Simulation summary

Q: What does GGA-PBE give for TiCrNi2B2 [P-62m]?
A: The volume is 9.9 Å³/atom.